DFT results

the reaction MoOBr3* → MoOBr2* + Br* on Mo(110) precovered with 8.9 C per nm², 1.12 nm² cell
functional: RPBE//rev-vdW-DF2
remark: this method puts whole depositions too far uphill; the surface itself rearranges; an adsorbed state may be short-lived; the layer rearranges into a higher form than its reference, and a lower one may exist; the layer rearranges into a lower form than its reference; the layer has a lower arrangement that the search missed; may include a further rebuilding of the surface
reaction energy (each species adsorbed separately): -1.59 eV

gas-phase dissociative ionization e⁻ + HNEtMe → C2H5 + NHMe⁺ (rearranged) + 2 e⁻, parent molecule: ethylmethylamine
functional: B2GP-PLYP-D3(BJ)//ωB97X-D3(BJ)
remark: this method's mean absolute error is over its lab check's limit
thermochemical threshold energy at 0 K: 9.31 eV

amorphous Si-O-C network in which 9% of the atoms are C and none are H (model stoichiometry Si42C10O64), reaction Si-O + HCl → Si-Cl + H-O of one molecule with one Si-O bond, for one representative 1.63 Å Si–O bond, attacked Si coordinated by 4 O, leaving O by 2 Si, Si–O–Si angle 134°
functional: r2SCAN on r2SCAN+rVV10 geometries
remark: barely checked against measurements; the glass is a bond-switching model; probably about 0.2 eV too low, to judge by coupled cluster on molecules; the attacked bond doesn't fully break
transition-state energy (relative to the free gas and the empty glass): 1.96 eV
activation barrier (from the molecule's lowest state beside the bond): 0.70 eV

amorphous GaZnO_x (Ga/Zn = 1/5), O atom (neighbours Zn at 1.95 Å (which has 3 O), Zn at 1.96 Å (4 O), Zn at 2.10 Å (4 O), Zn at 2.17 Å (5 O); 2.36 Å from the defect) at an O vacancy (charge +1; the missing O was bonded to 1 Ga and 2 Zn; nearest metals Zn at 1.5 Å, Zn at 1.8 Å, Ga at 2.9 Å, Zn at 3.0 Å and Zn at 3.5 Å)
functional: LAK on r2SCAN geometries
remark: a learned potential made the glass; it may ionize in a larger cell; this form is never the stable one in HSE06
net s spin on the atom (in its PAW sphere): 0.007 electrons
net p spin on the atom (in its PAW sphere): 0.062 electrons

non-crystalline In–Ga–Zn oxide with [In]:[Ga]:[Zn] = 3:1:1, O atom (neighbours Ga at 1.87 Å (which has 4 O), Zn at 1.92 Å (4 O), In at 2.10 Å (5 O), Zn at 2.31 Å (4 O)), non-defective cell, melt-quench realization 3
functional: r2SCAN ΔSCF
remark: not checked against measurements; a learned potential made the glass
core-level O 1s binding-energy shift (relative to its element's mean in the defect-free film): 0.66 eV

otherwise clean In0.25Ga0.75N(10-10) surface, reaction CH3* + H* → CH4(g) (recombinative desorption) at two bonded surface atoms (Ga-CH3 and N-H), surface supercell of 1.39 nm²
functional: transition-state theory on ωB97M-V//r2SCAN+rVV10
remark: r2SCAN+rVV10 missed its lab check on barriers; one random arrangement of the alloy
log10 of the rate constant of crossing the barrier in s⁻¹ (700 °C): 0.2
log10 of the rate constant of crossing the barrier in s⁻¹ (900 °C): 2.4
log10 of the rate constant of crossing the barrier in s⁻¹ (1100 °C): 4.0

wurtzite-type GaN, (0001)-oriented film, ε = +3% (biaxial), monodomain
functional: DFT (LDA)
remark: not checked against measurements
elastic constant C11: 313 GPa
elastic constant C12: 91 GPa
elastic constant C13: 87 GPa
elastic constant C33: 347 GPa
elastic constant C44: 100 GPa

reaction of the NH2O⁻ anion with GeH2(SiH3)–SiH3 (model compound for SiGe) that cleaves the Ge–Si linkage in water, extra explicit H2O: 3, etchant: 1 mol/L, pathway: direct, no adduct
functional: r2SCAN-D4/SMD//B3LYP-D4
remark: this method missed its lab check; the change with temperature is unreliable; ωB97M-V's barriers for Ge and SiGe are far above those from measured etch rates
log10 of the Eyring rate per bond in s⁻¹ (80 °C, 1 mol/L of etchant): -6.7

ruthenium in P63/mmc, no. 194, substitutional Hf solute on the Ru site at the core of a basal-slip ⟨a⟩ edge dislocation, 1/3⟨11-20⟩(0001) slip system, line direction ξ = ⟨1-100⟩, 1 defect per 9.3 Å of line length
functional: RPBE on PBEsol geometries
remark: the same calculation in r2SCAN missed its lab check in other metals
binding energy to the dislocation (positive if they attract): 1.84 eV

magnesium oxide, F-N pair (FO–NO), most stable geometry for each charge state
functional: DFT-r2SCAN
remark: not checked against measurements
relaxation volume (charge +1, Fermi level at the valence band top): 5.1 Å³
relaxation volume (charge +1, Fermi level at the conduction band bottom): 14.9 Å³

HZO in Pc, no. 7, Ag dopant on a Hf site (AgHf), chemically ordered alloy, most stable configuration at every charge state
functional: DFT-r2SCAN
remark: not checked against measurements
relaxation volume (charge -2, Fermi level at the valence band top): 6.4 Å³
relaxation volume (charge -2, Fermi level at the conduction band bottom): 2.2 Å³

the gas-phase reaction B(NHMe)3 → B(NHMe)2 + NHMe
functional: a collision-limit estimate on r2SCAN-D4//PBE0-D3(BJ)
remark: not checked against measurements
log10 of an upper bound on the high-pressure rate constant in s⁻¹ (200 °C): -30.2
log10 of an upper bound on the high-pressure rate constant in s⁻¹ (300 °C): -21.5
log10 of an upper bound on the high-pressure rate constant in s⁻¹ (400 °C): -15.4

hydroxylated (-111) surface of monoclinic HfO2 with 2.3 terminal and 2.3 bridging OH groups per nm², Cl atom (bonded to Zr, and to Hf of the surface; one of 2 alike) of intact adsorbed ZrCl4, adsorption density 0.76 nm⁻²
functional: HSE06 ΔSCF on r2SCAN+rVV10 geometries
remark: its lab check passed, but had no case like this; at best metastable, as a reacted form is lower; a bond of the surface opens
core-level Cl 2p3/2 binding energy (from the vacuum level of the adsorbate-free surface, calibrated to one measured line): 203.71 eV

non-crystalline In–Ga–Zn oxide with [In]:[Ga]:[Zn] = 2:1:1, In atom (bonded to 5 O at 2.03 to 2.31 Å), non-defective cell, melt-quench realization 1
functional: HSE06 on r2SCAN geometries
remark: such values missed their lab check, which had only other elements; a learned potential made the glass
quadrupole coupling C_Q of ¹¹⁵In: -123 MHz

gaseous HCNH, name: iminomethyl radical
functional: PBE0-D3(BJ)//ωB97X-D3(BJ)
adiabatic ionization energy: 7.25 eV

gas-phase ion-pair formation e⁻ + SiMe2(nBu) → SiMe(nBu)⁺ + CH3⁻ + e⁻
functional: B2GP-PLYP-D3(BJ)//ωB97X-D3(BJ)
remark: not checked against measurements
thermochemical threshold energy at 0 K: 9.80 eV

θ-copper dialuminide in I4/mcm, no. 140
functional: rev-vdW-DF2
highest phonon frequency, without LO-TO splitting: 310 cm-1
zero-point energy: 0.036 eV/atom
vibrational entropy at 298 K per mole of formula units: 87.8 J/(mol K)

SiHN(CH3)2 adsorbed on Si-terminated HfSi(210) (axes b < c < a)
functional: r2SCAN+rVV10//rev-vdW-DF2
remark: the same calculation in rev-vdW-DF2 missed its lab check
formation energy (against CH4(g), NH3(g), SiH4(g) and H2(g)): 0.35 eV

reduced-density amorphous InGaZnO4 (ρ = 4.75 g cm⁻³), O atom (bonded to 1 In and 2 Zn; 3.54 Å from the defect) at an O vacancy holding one H (charge -1; as H on metal; the missing O was bonded to 2 In and 1 Zn; nearest metals In at 1.4 Å, In at 2.4 Å, Zn at 2.6 Å, Ga at 3.1 Å and In at 3.7 Å)
functional: HSE06 on r2SCAN geometries
remark: such values missed their lab check; a learned potential made the glass; metals trap two of the electrons, and in HSE06 such forms are almost never as stable as charge +1
quadrupole coupling C_Q of ¹⁷O: -4.75 MHz

one Ar atom on free-standing monolayer 1H-MoS2 with one Mo vacancy
functional: rev-vdW-DF2 on r2SCAN+rVV10 geometries
remark: r2SCAN+rVV10 missed its lab check on the few such cases measured; a lower site may be missing; partly strain, at r2SCAN+rVV10's lattice constant
barrier to pass through the sheet from its physisorption well: 4.19 eV

surface-fluorinated β-Ga2O3(010), 11.6 F nm⁻², ligand transfer F* + Ga(CH3)3 → CH3* + GaF(CH3)2, which hands CH3 to a top Ga atom (originally bonded to 3 F and 2 O), cell area 1.37 nm²
functional: rev-vdW-DF2//r2SCAN+rVV10
remark: not checked against measurements; a ligand has nearly transferred in the adsorbed state; the surface is metastable, as it has a lower form
adsorption energy before reaction (negative if bound): -1.11 eV

wurtzite AlN in P63mc, C on N's site, charge -1, no free-carrier scattering, 1e20 defects/cm³
functional: HSE06 (partly with r2SCAN force constants) + T-matrix and Boltzmann transport
remark: the same calculation in r2SCAN missed its lab check on dopants that give free carriers; the change in the bonds probably reaches beyond the atoms calculated
mean phonon-defect scattering rate from the mass change alone (2 THz): 0.00061 ns⁻¹
mean phonon-defect scattering rate from the mass change alone (3 THz): 0.0030 ns⁻¹
mean phonon-defect scattering rate from the mass change alone (4 THz): 0.0095 ns⁻¹
mean phonon-defect scattering rate from the mass change alone (6 THz): 0.052 ns⁻¹
mean phonon-defect scattering rate from the mass change alone (8 THz): 0.25 ns⁻¹
mean phonon-defect scattering rate from the mass change alone (12 THz): 0.16 ns⁻¹

V_O-2H complex in a-InGaZnO with In:Ga:Zn = 3:2:1, average over sites
functional: DFT-HSE06
remark: a learned potential made the glass; not checked against measurements; in r2SCAN it would probably ionise first at some sites; a larger cell would probably lower r2SCAN's barrier at some sites
lowest single-hop barrier (charge 0, from two H on metals to H2): 1.33 eV

gaseous CH2CHCHO
functional: PBE0-D3(BJ)
shortest C-H distance: 1.080 Å
longest C-H distance: 1.11 Å
shortest C-C distance: 1.330 Å
longest C-C distance: 1.47 Å
C-O distance: 1.20 Å

isolated neutral Sn–Cs atom pair, spin-polarized (unrestricted), lowest state found
functional: scalar-relativistic r2SCAN
remark: spin-contaminated, so the true ground state's may differ
net number of unpaired spins (0.4 Å apart): 1

aqueous cleavage of the Sn-O bond of Sn(OH)3-OGa(OH)2(H2O) (a cluster model of an oxide of In, Ga, Zn or Sn, such as IGZO or ITO) by H3PO4, with 3 extra explicit water molecules and 1 M etchant, route where the new group first attaches to the metal
functional: ωB97M-V/SMD//B3LYP-D4
remark: this method missed its lab check; includes the metal's uptake of water; the metal may hold too few waters; forms with a further bridge, which can be much lower, were left out
Gibbs energy of the reactant complex relative to the separated reactants (25 °C): -35.6 kJ/mol
Gibbs energy of the first transition state relative to the separated reactants (Sn-O forms, 25 °C): -33.1 kJ/mol
Gibbs energy of the first intermediate relative to the separated reactants (with the bond whole and a new group other than water on the metal, 25 °C): -55.0 kJ/mol
Gibbs energy of the second transition state relative to the separated reactants (2 H transfers, 25 °C): -51.9 kJ/mol
Gibbs energy of the second intermediate relative to the separated reactants (with the bond whole and a new group other than water on the metal, 25 °C): -95.5 kJ/mol
Gibbs energy of the third transition state relative to the separated reactants (Sn-O forms, 25 °C): -68.2 kJ/mol

wurtzite Al0.75Sc0.25N with Ca on 4.17% of the cation sites and O on 4.17% of the anion sites, stress-free, one quasi-random Al34Sc12Ca2N46O2 cell
functional: r2SCAN+rVV10
mean Born effective charge of Al (perpendicular to c): 2.61 e
mean Born effective charge of Al (along c): 2.71 e
mean Born effective charge of Sc (perpendicular to c): 2.97 e
mean Born effective charge of Sc (along c): 3.29 e
mean Born effective charge of Ca (perpendicular to c): 2.30 e
mean Born effective charge of Ca (along c): 2.33 e

gas-phase reaction HfCl3(OEt) → HfHCl3 + MeCHO
functional: transition-state theory on r2SCAN-D4//PBE0-D3(BJ)
remark: not checked against measurements; the saddle lies below the separated products
log10 of the high-pressure rate constant in s⁻¹ (200 °C): -11.5
log10 of the high-pressure rate constant in s⁻¹ (300 °C): -6.4
log10 of the high-pressure rate constant in s⁻¹ (400 °C): -3.4

perovskite NdLuO3, stress-free, space group Pnma, pseudocubic axes a ≤ b ≤ c
functional: DFT (LDA)
remark: not checked against measurements
mean bond angle at the anions that join octahedra: 140.3 degrees
largest deviation of a cell angle from 90°: 2.5 degrees

normal-density amorphous SiO2 generated by bond switching, one Ne atom
functional: transition-state theory on r2SCAN on r2SCAN+rVV10 geometries
remark: the same calculation in r2SCAN+rVV10 missed its lab check on average over such films; the glass is a bond-switching model; uncertain by an order of magnitude or more; this model of silica is too open, and so too permeable; in some cells the top is approximate, as no saddle converged
log10 of the permeability in mol/(m s Pa) (dilute gas, 25 °C, median over 5 cells): -17.7
log10 of the permeability in mol/(m s Pa) (dilute gas, 200 °C, median over 5 cells): -16.2
log10 of the permeability in mol/(m s Pa) (dilute gas, 400 °C, median over 5 cells): -15.5
log10 of the permeability in mol/(m s Pa) (dilute gas, 900 °C, median over 5 cells): -14.6

the reaction BHN(C(CH3)(NCH(CH3)2))(CH(CH3)2)* → BN(C(CH3)(NCH(CH3)2))(CH(CH3)2)* + H* on Co(0001)
functional: r2SCAN+rVV10//rev-vdW-DF2
remark: the same calculation in rev-vdW-DF2 missed its lab check; its magnetic state may differ from rev-vdW-DF2's
activation barrier from the adsorbed reactant: 0.69 eV

MoO2 adsorbed on Si-terminated hexagonal MoSi2(10-11)
functional: detailed balance with unit sticking on optB88-vdW//rev-vdW-DF2
remark: the same calculation in rev-vdW-DF2 missed its lab check on binding energies
log10 of the desorption rate constant in s⁻¹ (200 °C): -44.6
log10 of the desorption rate constant in s⁻¹ (300 °C): -33.5
log10 of the desorption rate constant in s⁻¹ (400 °C): -25.8